Calculated properties

Q: What does DFT-r2SCAN give for ThNi2In (Pmma)?
A: The E_f is -0.45 eV/atom.

Task: estimate the DFT-r2SCAN result for orthorhombic TaWB₂ (Amm2, orthorhombic).
Answer: elongation of the equilibrium crystal shape 1.03, flatness of the equilibrium crystal shape 1.01, largest {hkl} Wulff area fraction 59 %, area-averaged γ of the equilibrium crystal shape (ECS) 2.905 J/m^2, 5 nm particle formation energy -0.388 eV/atom and Wulff shape sphericity Ψ 0.92